Si(100)-(2×1), with one H on each dimer atom, etch step Cl2(g) → Cl (on its neighbour Si) + Cl (on the site's own Si), with the surface's Si-Si (the named bond) parted (the first reaction of Cl2 near the Si-Si dimer bond of (*Si)2(*SiH)SiH), 1.18 nm² cell by transition-state theory on r²SCAN+rVV10 (remark: this method missed its lab check on barriers; another bond may react more easily) -> log10 of the rate of crossing the barrier in s⁻¹ (from the gas at 1 Torr, per free site, 25 °C) 0.7, log10 of the rate of crossing the barrier in s⁻¹ (from the gas at 1 Torr, per free site, 250 °C) 1.6, log10 of the rate of crossing the barrier in s⁻¹ (from the gas at 1 Torr, per free site, 600 °C) 2.3, log10 of the rate constant of crossing the barrier in s⁻¹ (from the adsorbed state, 25 °C) 7.1, log10 of the rate constant of crossing the barrier in s⁻¹ (from the adsorbed state, 250 °C) 9.2